Computed values

With PBEsol on rescaled r2SCAN geometries, we obtain for the W-F complex formed by replacing two Cu atoms with one W and one F in cubic Cu (Fm-3m, no. 225) (supercell with 108 lattice sites) (remark: the same calculation in r2SCAN missed its lab check on indium's pairs in Cu and Ag) a binding energy (of the most stable configuration found, positive if they attract) of 0.202 eV.
With RPBE on r2SCAN+rVV10 geometries, we obtain for single W atom on freestanding 1H-phase WS2 monolayer with both S atoms removed from each of two neighbouring columns (remark: the same calculation in r2SCAN+rVV10 missed its lab check) a binding energy (at its deepest site, against the free atom, positive if bound) of 4.92 eV, an energy relative to the free atom (at the transition state for passing through) of -2.69 eV, an energy relative to an adatom on the pristine sheet (at its deepest site) of -4.11 eV and an energy relative to an adatom on the pristine sheet (at the transition state for passing through) of -1.87 eV.
With r2SCAN+rVV10, we obtain for one Pb atom on free-standing graphene with a divacancy whose 4 rim atoms each carry one H (remark: this method missed its lab check) a binding energy (at its deepest site, against the free atom, positive if bound) of 0.96 eV, an energy relative to the free atom (at the transition state for passing through) of 3.04 eV, an energy relative to bulk Pb (at its deepest site) of 2.14 eV, an energy relative to bulk Pb (at the transition state for passing through) of 6.14 eV, an energy relative to an adatom on the pristine sheet (at its deepest site) of -0.49 eV and an energy relative to an adatom on the pristine sheet (at the transition state for passing through) of 3.51 eV.
Calculations on one Pt atom on free-standing monolayer 1H-WSe2 with a vacancy of one W and three of its Se neighbours (cut from the upper face) with RPBE on r2SCAN+rVV10 geometries (remark: the same calculation in r2SCAN+rVV10 missed its lab check) yield a binding energy (at its deepest site, against the free atom, positive if bound) of 5.69 eV and an energy relative to an adatom on the pristine sheet (at its deepest site) of -3.96 eV.
With r2SCAN+rVV10, we obtain for one Pt atom on free-standing graphene with a single C vacancy, at 4% biaxial tension (remark: this method missed its lab check) a binding energy (at its deepest site, against the free atom, positive if bound) of 8.43 eV, an energy relative to the free atom (at the transition state for passing through) of -6.98 eV, an energy relative to bulk Pt (at its deepest site) of -2.32 eV, an energy relative to bulk Pt (at the transition state for passing through) of -0.87 eV, an energy relative to an adatom on the pristine sheet (at its deepest site) of -6.36 eV and an energy relative to an adatom on the pristine sheet (at the transition state for passing through) of -4.91 eV.
Calculations on single Pt atom on freestanding 1T-PtSe2 monolayer with one Se vacancy in the top Se layer with RPBE on r2SCAN+rVV10 geometries (remark: the same calculation in r2SCAN+rVV10 missed its lab check) yield a binding energy (at its deepest site, against the free atom, positive if bound) of 4.66 eV, an energy relative to the free atom (at the transition state for passing through) of -1.75 eV, an energy relative to an adatom on the pristine sheet (at its deepest site) of -2.08 eV and an energy relative to an adatom on the pristine sheet (at the transition state for passing through) of 0.83 eV.
With rev-vdW-DF2 on r2SCAN+rVV10 geometries, we obtain for single Pt atom on free-standing ML 1T-PtS2 with a top-bottom S vacancy pair at the shortest possible separation (remark: the same calculation in r2SCAN+rVV10 missed its lab check; the empty opening is metastable) a binding energy (at its deepest site, against the free atom, positive if bound) of 5.55 eV, an energy relative to the free atom (at the transition state for passing through) of -3.36 eV, an energy relative to an adatom on the pristine sheet (at its deepest site) of -2.06 eV and an energy relative to an adatom on the pristine sheet (at the transition state for passing through) of 0.13 eV.
With rev-vdW-DF2 on r2SCAN+rVV10 geometries, we obtain for one Na atom on a substrate-free 1H-WSe2 single layer with an isolated Se vacancy in the upper atomic plane of Se (remark: the same calculation in r2SCAN+rVV10 missed its lab check) a binding energy (at its deepest site, against the free atom, positive if bound) of 1.72 eV, an energy relative to the free atom (at the transition state for passing through) of 4.43 eV, an energy relative to an adatom on the pristine sheet (at its deepest site) of -1.20 eV and an energy relative to an adatom on the pristine sheet (at the transition state for passing through) of 4.95 eV.
Calculations on isolated Rh atom on substrate-free 1H-TaS2 single layer with a through-thickness S divacancy, one S atom missing from each face at the same lateral site with RPBE on rev-vdW-DF2 geometries (remark: the same calculation in r2SCAN+rVV10 missed its lab check) yield a binding energy (at its deepest site, against the free atom, positive if bound) of 5.72 eV, an energy relative to the free atom (at the transition state for passing through) of -3.95 eV, an energy relative to an adatom on the pristine sheet (at its deepest site) of -2.22 eV and an energy relative to an adatom on the pristine sheet (at the transition state for passing through) of -0.45 eV.
With DFT (r2SCAN), we obtain for the Ru-Ru pair (Ru on Al's site) in Al (Fm-3m) (108-site supercell, 4.03 Å apart, on lattice sites 3.99 Å apart, sharing 4 host neighbours) (remark: this method missed its lab check on indium's pairs in Cu and Ag; the interaction reaches far, so further shells and periodic images may matter; may not be converged with the k-mesh) a binding energy (positive if they attract) of 0.015 eV.
Calculations on one Mo atom on free-standing monolayer 1H-WSe2 with a vacancy of one W and three of its Se neighbours (cut from the upper face) with r2SCAN+rVV10 (remark: this method missed its lab check) yield a binding energy (at its deepest site, against the free atom, positive if bound) of 6.72 eV, an energy relative to the free atom (at the transition state for passing through) of -5.42 eV, an energy relative to bulk Mo (at its deepest site) of -0.73 eV, an energy relative to bulk Mo (at the transition state for passing through) of 0.57 eV, an energy relative to an adatom on the pristine sheet (at its deepest site) of -6.00 eV and an energy relative to an adatom on the pristine sheet (at the transition state for passing through) of -4.70 eV.
Calculations on one Sn atom on free-standing monolayer h-BN with a 21.8° tilt boundary of pentagons and heptagons, with N-N bonds with HSE06+rVV10 on r2SCAN+rVV10 geometries (remark: the same calculation in r2SCAN+rVV10 missed its lab check) yield a binding energy (at its deepest site, against the free atom, positive if bound) of 1.71 eV, an energy relative to the free atom (at the transition state for passing through) of 2.35 eV, an energy relative to an adatom on the pristine sheet (at its deepest site) of -1.18 eV and an energy relative to an adatom on the pristine sheet (at the transition state for passing through) of 2.89 eV.
With r2SCAN+rVV10, we obtain for one Ti atom on free-standing pristine monolayer 1T-PtSe2 (remark: this method missed its lab check) a binding energy (at its deepest site, against the free atom, positive if bound) of 5.60 eV and an energy relative to bulk Ti (at its deepest site) of -0.73 eV.
With rev-vdW-DF2 on r2SCAN+rVV10 geometries, we obtain for single Sr atom on freestanding 1T-SnS2 monolayer with one S vacancy in the top S layer (remark: the same calculation in r2SCAN+rVV10 missed its lab check) a binding energy (at its deepest site, against the free atom, positive if bound) of 4.80 eV and an energy relative to an adatom on the pristine sheet (at its deepest site) of -1.07 eV.
With RPBE on r2SCAN+rVV10 geometries, we obtain for single Na atom on freestanding pristine monolayer ZrS2 in the 1T phase (remark: the same calculation in r2SCAN+rVV10 missed its lab check) a binding energy (at its deepest site, against the free atom, positive if bound) of 2.24 eV.
With RPBE on r2SCAN+rVV10 geometries, we obtain for single Ag atom on freestanding monolayer 1H-WS2 with an O_S substitutional defect in the upper face (remark: the same calculation in r2SCAN+rVV10 missed its lab check) a binding energy (at its deepest site, against the free atom, positive if bound) of -0.03 eV, an energy relative to the free atom (at the transition state for passing through) of 7.88 eV, an energy relative to an adatom on the pristine sheet (at its deepest site) of 0.06 eV and an energy relative to an adatom on the pristine sheet (at the transition state for passing through) of 7.91 eV.
Calculations on Mn single atom on defective free-standing 1H-TaS2 monolayer with one missing Ta atom with r2SCAN+rVV10 on rev-vdW-DF2 geometries (remark: this method missed its lab check; noisy, as this method makes the sheet falsely magnetic) yield a binding energy (at its deepest site, against the free atom, positive if bound) of 7.41 eV and an energy relative to an adatom on the pristine sheet (at its deepest site) of -4.06 eV.
Calculations on a lone Al adatom on suspended monolayer graphene with a Stone-Wales defect with RPBE on r2SCAN+rVV10 geometries (remark: the same calculation in r2SCAN+rVV10 missed its lab check) yield a binding energy (at its deepest site, against the free atom, positive if bound) of 1.22 eV, an energy relative to the free atom (at the transition state for passing through) of 3.19 eV, an energy relative to an adatom on the pristine sheet (at its deepest site) of -0.57 eV and an energy relative to an adatom on the pristine sheet (at the transition state for passing through) of 3.84 eV.
Calculations on one Ga atom on free-standing monolayer 1H-TaS2 with one Ta vacancy with rev-vdW-DF2 (remark: the same calculation in r2SCAN+rVV10 missed its lab check) yield a binding energy (at its deepest site, against the free atom, positive if bound) of 5.14 eV, an energy relative to the free atom (at the transition state for passing through) of -2.99 eV, an energy relative to bulk Ga (at its deepest site) of -2.48 eV, an energy relative to bulk Ga (at the transition state for passing through) of -0.32 eV, an energy relative to an adatom on the pristine sheet (at its deepest site) of -1.91 eV and an energy relative to an adatom on the pristine sheet (at the transition state for passing through) of 0.25 eV.
With rev-vdW-DF2 on r2SCAN+rVV10 geometries, we obtain for Ti single atom on free-standing 1L 1H-MoS2 with an opposite-face S divacancy at minimum separation, at 6% biaxial tensile strain (remark: the same calculation in r2SCAN+rVV10 missed its lab check) a binding energy (at its deepest site, against the free atom, positive if bound) of 5.70 eV and an energy relative to an adatom on the pristine sheet (at its deepest site) of -2.39 eV.
With r2SCAN+rVV10, we obtain for single V atom on freestanding 1H-phase MoSe2 monolayer with two Se vacancies on opposite faces at nearest sites (remark: this method missed its lab check) a binding energy (at its deepest site, against the free atom, positive if bound) of 3.74 eV, an energy relative to the free atom (at the transition state for passing through) of -2.20 eV, an energy relative to bulk V (at its deepest site) of 1.17 eV, an energy relative to bulk V (at the transition state for passing through) of 2.72 eV, an energy relative to an adatom on the pristine sheet (at its deepest site) of -1.77 eV and an energy relative to an adatom on the pristine sheet (at the transition state for passing through) of -0.22 eV.
With RPBE on r2SCAN+rVV10 geometries, we obtain for single Pd adatom on freestanding single-layer h-BN with an B-centred tetravacancy (central B and its three neighbours removed) (remark: the same calculation in r2SCAN+rVV10 missed its lab check) a binding energy (at its deepest site, against the free atom, positive if bound) of 2.91 eV and an energy relative to an adatom on the pristine sheet (at its deepest site) of -2.43 eV.
Calculations on one Na atom on substrate-free graphene with a complex of one C vacancy and 3 N substitutionals on its rim sites with RPBE on r2SCAN+rVV10 geometries (remark: the same calculation in r2SCAN+rVV10 missed its lab check) yield a binding energy (at its deepest site, against the free atom, positive if bound) of 2.78 eV, an energy relative to the free atom (at the transition state for passing through) of 1.63 eV, an energy relative to an adatom on the pristine sheet (at its deepest site) of -2.34 eV and an energy relative to an adatom on the pristine sheet (at the transition state for passing through) of 2.07 eV.
With HSE06+rVV10 on r2SCAN+rVV10 geometries, we obtain for one Au atom on free-standing pristine monolayer h-BN, at 6% biaxial tension (remark: the same calculation in r2SCAN+rVV10 missed its lab check) a binding energy (at its deepest site, against the free atom, positive if bound) of 0.43 eV and an energy relative to the free atom (at the transition state for passing through) of 5.23 eV.